First-principles data

1. YPt2Si (yttrium platinum silicide) (Pnma), r²SCAN geometry, cell setting with c < b < a: DFT-r2SCAN areal ballistic conductance for transport normal to the (001) plane 0.346 ×10¹⁵ S/m², areal ballistic conductance for transport normal to the (100) plane 0.247 ×10¹⁵ S/m², areal ballistic conductance for transport normal to the (010) plane 0.361 ×10¹⁵ S/m², areal ballistic conductance for transport normal to the (110) plane 0.299 ×10¹⁵ S/m², areal ballistic conductance for transport normal to the (101) plane 0.310 ×10¹⁵ S/m², areal ballistic conductance for transport normal to the (011) plane 0.331 ×10¹⁵ S/m²
2. intermetallic Li3Zn2Sn4 (P6_3/mmc), r2SCAN-relaxed structure: DFT-r2SCAN areal ballistic conductance for transport normal to the (0001) plane 0.174 ×10¹⁵ S/m², areal ballistic conductance for transport normal to the (10-10) plane 0.261 ×10¹⁵ S/m², areal ballistic conductance for transport normal to the (11-20) plane 0.257 ×10¹⁵ S/m², areal ballistic conductance for transport normal to the (10-11) plane 0.259 ×10¹⁵ S/m²
3. ScOs3B4 (scandium osmium boride) (Cmcm), at the r2SCAN equilibrium geometry, lattice constants ordered a < c < b: LAK areal ballistic conductance for transport normal to the (111) plane 0.288 ×10¹⁵ S/m²
4. intermetallic CaZnSn (P6_3/mmc), r2SCAN-relaxed structure: DFT-HSE06 (remark: its Fermi surface is small, so slight doping could change this greatly) areal ballistic conductance for transport normal to the (0001) plane 0.0222 ×10¹⁵ S/m², areal ballistic conductance for transport normal to the (10-10) plane 0.0518 ×10¹⁵ S/m², areal ballistic conductance for transport normal to the (11-20) plane 0.0531 ×10¹⁵ S/m², areal ballistic conductance for transport normal to the (10-11) plane 0.0482 ×10¹⁵ S/m²
5. intermetallic LaIr3 (R-3m), r2SCAN-relaxed structure: r2SCAN + spin-orbit coupling areal ballistic conductance for transport normal to the (0001) plane 0.301 ×10¹⁵ S/m², areal ballistic conductance for transport normal to the (10-10) plane 0.330 ×10¹⁵ S/m², areal ballistic conductance for transport normal to the (11-20) plane 0.331 ×10¹⁵ S/m², areal ballistic conductance for transport normal to the (10-11) plane 0.329 ×10¹⁵ S/m²
6. Zr5Al3C (P63/mcm), r2SCAN structure: DFT-HSE06 areal ballistic conductance for transport normal to the (0001) plane 0.778 ×10¹⁵ S/m², areal ballistic conductance for transport normal to the (10-10) plane 0.231 ×10¹⁵ S/m², areal ballistic conductance for transport normal to the (11-20) plane 0.231 ×10¹⁵ S/m², areal ballistic conductance for transport normal to the (10-11) plane 0.630 ×10¹⁵ S/m²
7. PdBi (P63/mmc): r2SCAN + spin-orbit coupling (remark: not checked against measurements) areal ballistic conductance for transport normal to the (0001) plane 0.578 ×10¹⁵ S/m², areal ballistic conductance for transport normal to the (10-10) plane 0.620 ×10¹⁵ S/m², areal ballistic conductance for transport normal to the (11-20) plane 0.643 ×10¹⁵ S/m², areal ballistic conductance for transport normal to the (10-11) plane 0.604 ×10¹⁵ S/m², orientation-averaged ballistic conductance per unit area 0.602 ×10¹⁵ S/m²
8. intermetallic SrPb (Cmcm), r2SCAN-relaxed structure, c < a < b: DFT-r2SCAN areal ballistic conductance for transport normal to the (001) plane 0.242 ×10¹⁵ S/m², areal ballistic conductance for transport normal to the (100) plane 0.199 ×10¹⁵ S/m², areal ballistic conductance for transport normal to the (010) plane 0.140 ×10¹⁵ S/m², areal ballistic conductance for transport normal to the (110) plane 0.199 ×10¹⁵ S/m², areal ballistic conductance for transport normal to the (101) plane 0.234 ×10¹⁵ S/m², areal ballistic conductance for transport normal to the (011) plane 0.231 ×10¹⁵ S/m²
9. Al1 Ba1 F1 Ge1 (P4/nmm), r2SCAN-relaxed structure: LAK areal ballistic conductance for transport normal to the (001) plane 0.00360 ×10¹⁵ S/m², areal ballistic conductance for transport normal to the (100) plane 0.102 ×10¹⁵ S/m², areal ballistic conductance for transport normal to the (110) plane 0.105 ×10¹⁵ S/m², areal ballistic conductance for transport normal to the (101) plane 0.0941 ×10¹⁵ S/m², areal ballistic conductance for transport normal to the (111) plane 0.100 ×10¹⁵ S/m²
10. TaPtTe5 (tantalum platinum telluride) (Cmcm), r2SCAN-relaxed structure, a < b < c: DFT-HSE06 (remark: without dispersion, so weakly bound layers or chains may lie too far apart) areal ballistic conductance for transport normal to the (001) plane 0.183 ×10¹⁵ S/m², areal ballistic conductance for transport normal to the (100) plane 0.256 ×10¹⁵ S/m², areal ballistic conductance for transport normal to the (010) plane 0.0294 ×10¹⁵ S/m², areal ballistic conductance for transport normal to the (110) plane 0.249 ×10¹⁵ S/m², areal ballistic conductance for transport normal to the (101) plane 0.253 ×10¹⁵ S/m², areal ballistic conductance for transport normal to the (011) plane 0.125 ×10¹⁵ S/m²
11. Pd5InSe (palladium indium selenide) (P4/mmm), r2SCAN-relaxed structure: DFT-r2SCAN areal ballistic conductance for transport normal to the (001) plane 0.376 ×10¹⁵ S/m², areal ballistic conductance for transport normal to the (100) plane 0.357 ×10¹⁵ S/m², areal ballistic conductance for transport normal to the (110) plane 0.402 ×10¹⁵ S/m², areal ballistic conductance for transport normal to the (101) plane 0.389 ×10¹⁵ S/m², areal ballistic conductance for transport normal to the (111) plane 0.404 ×10¹⁵ S/m²
12. Y3Ge4 (yttrium germanide) (Cmcm), r2SCAN-relaxed structure, a < b < c: DFT-HSE06 areal ballistic conductance for transport normal to the (001) plane 0.274 ×10¹⁵ S/m², areal ballistic conductance for transport normal to the (100) plane 0.290 ×10¹⁵ S/m², areal ballistic conductance for transport normal to the (010) plane 0.224 ×10¹⁵ S/m², areal ballistic conductance for transport normal to the (110) plane 0.284 ×10¹⁵ S/m², areal ballistic conductance for transport normal to the (101) plane 0.288 ×10¹⁵ S/m², areal ballistic conductance for transport normal to the (011) plane 0.231 ×10¹⁵ S/m²
13. B2 ScAl (Pm-3m), r2SCAN structure: DFT-r2SCAN areal ballistic conductance for transport normal to the (001) plane 0.377 ×10¹⁵ S/m², areal ballistic conductance for transport normal to the (110) plane 0.385 ×10¹⁵ S/m², areal ballistic conductance for transport normal to the (111) plane 0.378 ×10¹⁵ S/m²
14. Pd2B (palladium boride) (Pnnm), r2SCAN-relaxed structure, c < a < b: DFT-PBEsol areal ballistic conductance for transport normal to the (001) plane 0.431 ×10¹⁵ S/m², areal ballistic conductance for transport normal to the (100) plane 0.589 ×10¹⁵ S/m², areal ballistic conductance for transport normal to the (010) plane 0.868 ×10¹⁵ S/m², areal ballistic conductance for transport normal to the (110) plane 0.704 ×10¹⁵ S/m², areal ballistic conductance for transport normal to the (101) plane 0.520 ×10¹⁵ S/m², areal ballistic conductance for transport normal to the (011) plane 0.551 ×10¹⁵ S/m²
15. intermetallic Mg3Ni2Ga (Fd-3m), r2SCAN-relaxed structure: DFT-PBEsol areal ballistic conductance for transport normal to the (001) plane 0.478 ×10¹⁵ S/m², areal ballistic conductance for transport normal to the (110) plane 0.500 ×10¹⁵ S/m², areal ballistic conductance for transport normal to the (111) plane 0.475 ×10¹⁵ S/m²
16. La3Pd5Si (lanthanum palladium silicide) (Imma), at the r2SCAN equilibrium geometry, lattice constants ordered a < c < b: r2SCAN + spin-orbit coupling areal ballistic conductance for transport normal to the (111) plane 0.246 ×10¹⁵ S/m²
17. LuCd3 (Cmcm), r2SCAN structure, axes c < a < b: DFT-PBEsol areal ballistic conductance for transport normal to the (001) plane 0.578 ×10¹⁵ S/m², areal ballistic conductance for transport normal to the (100) plane 0.396 ×10¹⁵ S/m², areal ballistic conductance for transport normal to the (010) plane 0.451 ×10¹⁵ S/m², areal ballistic conductance for transport normal to the (110) plane 0.404 ×10¹⁵ S/m², areal ballistic conductance for transport normal to the (101) plane 0.540 ×10¹⁵ S/m², areal ballistic conductance for transport normal to the (011) plane 0.565 ×10¹⁵ S/m²
18. Y2Ni2In (P4/mbm), r2SCAN structure: DFT-r2SCAN areal ballistic conductance for transport normal to the (001) plane 0.508 ×10¹⁵ S/m², areal ballistic conductance for transport normal to the (100) plane 0.411 ×10¹⁵ S/m², areal ballistic conductance for transport normal to the (110) plane 0.452 ×10¹⁵ S/m², areal ballistic conductance for transport normal to the (101) plane 0.523 ×10¹⁵ S/m², areal ballistic conductance for transport normal to the (111) plane 0.536 ×10¹⁵ S/m²
19. Au2PbP2 (gold lead phosphide) (Cmcm), at the r2SCAN equilibrium geometry, lattice constants ordered a < c < b: DFT-r2SCAN areal ballistic conductance for transport normal to the (001) plane 0.446 ×10¹⁵ S/m², areal ballistic conductance for transport normal to the (100) plane 0.508 ×10¹⁵ S/m², areal ballistic conductance for transport normal to the (010) plane 0.381 ×10¹⁵ S/m², areal ballistic conductance for transport normal to the (110) plane 0.511 ×10¹⁵ S/m², areal ballistic conductance for transport normal to the (101) plane 0.513 ×10¹⁵ S/m², areal ballistic conductance for transport normal to the (011) plane 0.446 ×10¹⁵ S/m²
20. intermetallic BaCuSn2 (Cmcm), r2SCAN-relaxed structure, c < a < b: DFT-r2SCAN areal ballistic conductance for transport normal to the (001) plane 0.460 ×10¹⁵ S/m², areal ballistic conductance for transport normal to the (100) plane 0.434 ×10¹⁵ S/m², areal ballistic conductance for transport normal to the (010) plane 0.212 ×10¹⁵ S/m², areal ballistic conductance for transport normal to the (110) plane 0.433 ×10¹⁵ S/m², areal ballistic conductance for transport normal to the (101) plane 0.418 ×10¹⁵ S/m², areal ballistic conductance for transport normal to the (011) plane 0.454 ×10¹⁵ S/m²
21. LiIr (P-6m2), r2SCAN structure: r2SCAN + spin-orbit coupling areal ballistic conductance for transport normal to the (0001) plane 0.0983 ×10¹⁵ S/m², areal ballistic conductance for transport normal to the (10-10) plane 0.934 ×10¹⁵ S/m², areal ballistic conductance for transport normal to the (11-20) plane 0.952 ×10¹⁵ S/m², areal ballistic conductance for transport normal to the (10-11) plane 0.828 ×10¹⁵ S/m²
22. BiPtSe (bismuth platinum selenide) (P2_13), r2SCAN-relaxed structure: r2SCAN + spin-orbit coupling areal ballistic conductance for transport normal to the (001) plane 0.356 ×10¹⁵ S/m², areal ballistic conductance for transport normal to the (110) plane 0.335 ×10¹⁵ S/m², areal ballistic conductance for transport normal to the (111) plane 0.341 ×10¹⁵ S/m²
23. intermetallic LaNi2Sn2 (P4/nmm), r2SCAN-relaxed structure: DFT-HSE06 areal ballistic conductance for transport normal to the (001) plane 0.456 ×10¹⁵ S/m², areal ballistic conductance for transport normal to the (100) plane 0.579 ×10¹⁵ S/m², areal ballistic conductance for transport normal to the (110) plane 0.597 ×10¹⁵ S/m², areal ballistic conductance for transport normal to the (101) plane 0.584 ×10¹⁵ S/m², areal ballistic conductance for transport normal to the (111) plane 0.592 ×10¹⁵ S/m²
24. LiMo6S8 (R-3), r2SCAN structure: LAK areal ballistic conductance for transport normal to the (0001) plane 0.254 ×10¹⁵ S/m², areal ballistic conductance for transport normal to the (10-10) plane 0.212 ×10¹⁵ S/m², areal ballistic conductance for transport normal to the (11-20) plane 0.212 ×10¹⁵ S/m², areal ballistic conductance for transport normal to the (10-11) plane 0.223 ×10¹⁵ S/m²